DFT results

When the (110) surface plane of BaInP in P4/nmm, no. 129 (9.6 Å film) is calculated with HSEsol+SOC, the work function is 3.61 eV.